Simulation summary

According to RPBE ΔSCF on r²SCAN+rVV10 geometries, a surface W atom (bonded to 10 W, and to C of the adsorbate; level with the adsorbate-free surface's top heavy atom) beside intact adsorbed CF3COOH on bare W(110) (coverage 0.88 per nm²) (remark: its lab check passed, but had no case like this) has a W 4f7/2 core-level binding energy (CLBE, Fermi-level reference, aligned to one measured peak) of 31.08 eV and an EB(W 4f7/2) − EB(substrate W 4f7/2) of -0.31 eV.